DFT results

Compound  Space group  System  lab value  Method  Remark  Result
Ta2CoAl3  R-3m  +1% uniaxial strain along [11-20], other dimensions held  -  HSE06 hybrid DFT  without LO-TO splitting  highest phonon wavenumber at q = 0 (without LO–TO splitting) 539 1/cm
Ga2ZnPdCa  No. 119  -  -  DFT (PBEsol)  -  density of electronic states g(E) within roughly 0.2 eV on either side of the Fermi level 0.460 states/eV per atom; Hill shear modulus 22.10 GPa; Young's modulus E in the Hill approximation 60.52 GPa; C11 99.28 GPa; C12 49.67 GPa; C13 75.25 GPa
Ni2LaSi  No. 59  -  -  DFT (PBEsol)  -  density of electronic states g(E) within roughly 0.2 eV on either side of the Fermi level 0.931 states/eV per atom
CuLa2SbS5  No. 46  -  -  HSE06 hybrid DFT  -  cell volume per atom 21 A^3/atom
PdCoNb4Ti6  No. 139  -  -  r2SCAN meta-GGA  -  density of electronic states g(E) within roughly 0.4 eV on either side of the Fermi level 1.252 states/eV per atom; maximum phonon frequency at Γ (simulation cell) 268.4 1/cm; energy relative to the composition-weighted average of Ti3Nb2Pd and Ti3Nb2Co in their P4/mmm forms 21.11 meV per atom
Ir3Fe  No. 123  +3.6% isotropic strain within the (110) plane  -  DFT (PBEsol)  -  net magnetic moment μ 0.0 μ_B/atom
TlNa2KBr3Cl  No. 6  -  -  r2SCAN meta-GGA  -  cell volume per atom 30 A^3/atom
AlBP2  Pmn21  -  -  DFT (PBEsol)  -  lowest optical-branch frequency at the BZ center (negative for an imaginary mode) 85.76 1/cm; isotropic average of the lattice thermal conductivity tensor at room temperature 59.99 W/(m·K); Tr(κ_L)/3 at room temperature with zero isotopic mass variance 60.82 W/(m·K)
WHf4  No. 87  -  -  optB88-vdW  -  cell volume per atom 21 A^3/atom
spinel Ni2GeO4  -  +1% isotropic strain within the (001) plane  unstrained Ni2GeO4 (spinel, Fd-3m): ordered moment 2.2 μB (for Ni, neutron diffraction)  r²SCAN+rVV10  -  largest atomic spin magnetic moment 1.676 Bohr magnetons; energy difference ΔE with respect to the unstrained lattice 1.964 meV per atom; mean biaxial stress (tension positive) 3.151 GPa
CuAgIn2S2Se2  P1  -  -  DFT (PBEsol)  -  Hill shear modulus 19.39 GPa; Young's modulus E in the Hill approximation 52.75 GPa; maximum phonon frequency at Γ (simulation cell) 302.2 1/cm; energy relative to the composition-weighted average of AgInSSe and CuInSSe in their Cc forms 3.346 meV per atom; Hill-averaged Poisson ratio 0.360; longitudinal acoustic velocity (polycrystalline average) 4.049 km s⁻¹
CuC2N2Te2  No. 2  -  -  r²SCAN+D4  doubtful: it includes the strain energy of another functional's geometry  ΔE_f 0.4 eV per atom